Simulation summary

compound	symmetry	system	functional	result
K3NbWO7	P21/m	-	at 0 K, the Pockels tensor	largest clamped electro-optic coefficient 0.00 pm/V; maximum clamped electro-optic figure of merit n³r/ε (ε along the field) 0.00 pm/V; largest product of refractive index cubed and clamped Pockels coefficient 0.00 pm/V
Bi6BrNi	C2/m	ISPIN = 1	r2SCAN+rVV10	density ρ 9.28 g/cm3; cohesive energy E_c 2.80 eV per atom; density of states at the Fermi level 0.26 per eV per atom
B2MnMo	Amm2	-	r2SCAN	B_0 256 GPa
TlAlF4	P4/mmm	-	HSE06	calculated band gap 5.46 eV
Br4Hg2O5Sb4	C2/c	-	HISS	calculated bandgap energy E_g from HISS 3.46 eV; calculated difference between the lowest direct and fundamental band gaps (E_dir − E_g) in HISS 0.00 eV
K2Zn2BiP	Pmm2	-	r2SCAN+rVV10	density ρ 4.39 g/cm3; energy relative to competing phases 47 meV atom⁻¹; cohesive energy E_c 2.31 eV per atom
NaTh2N3	Immm	-	PBEsol	static k value 48.3
NaS4SbSn2	Cm	-	r2SCAN+rVV10	formation energy -0.63 eV per atom
BLiO5Zn3	P1	-	r2SCAN	density ρ 4.97 g/cm3; cohesive energy E_c 4.59 eV per atom
AsMg5Na	P4/nmm	-	r2SCAN+rVV10, from the Fermi surface	average plasma frequency ω_p 4.19 eV
CsBr2Cl	Pmc21	gap: HSE06, wavelength: 589, thickness: 500	r2SCAN with spin-orbit coupling, by independent particles and with the shift to HSE06's gap, where absorption reaches 1 per μm	E(α = 1 μm⁻¹) with SOC 3.29 eV
Cs2Pt (cesium platinide)	P63/mmc	-	HSE06	calculated band gap 2.57 eV
Al2Li2S6Si	Fdd2	-	HSE06	calculated smallest valence-to-conduction band separation at the same k-point 4.75 eV
SbOCl (antimonyl chloride)	Pnma	-	r2SCAN+D4	calculated smallest valence-to-conduction band separation at the same k-point 3.42 eV
MgMn2Sb2	P-3m1	-	r2SCAN+rVV10	calculated band gap 0.70 eV
CaMn2As2	P-3m1	-	r2SCAN+rVV10, averaged at 300 K	average effective mass of holes 0.45 m_e
Br2Pd2S	I41/amd	-	r2SCAN	effective electron mass m_n* in the direction of lowest mass 0.711 m_e; heaviest principal electron mass 1.592 m_e; conduction-band density of states effective mass 3.097 m_e; energy separation to the next conduction band at the CBM 0.90 eV; hole effective mass in the lightest direction 0.639 m_e; highest hole effective mass in any crystal direction 2.152 m_e
B2KO6P	Pna21	-	r2SCAN+rVV10	volume 13.0 A^3/atom
ordered Hf2Ga0.5Al0.5C	P-6m2	-	r2SCAN	total magnetic moment per atom 0.00 μ_B/atom
Cs2TlBiF6	Fm-3m	-	HSE06, of the electrons alone, at long wavelengths	optical birefringence 0.000; index of refraction 1.600
BaCFLiO3	P-6	-	r2SCAN	volume 13.0 A^3/atom
Na2BiSbO6	R3	-	HSE06	calculated band gap 3.18 eV
MoPSi	C2/m	-	r2SCAN	volume 15.0 A^3/atom
BaPd2Zn2	I4/mmm	-	r2SCAN	energy relative to competing phases 58 meV atom⁻¹; density of states at the Fermi level 0.34 per eV per atom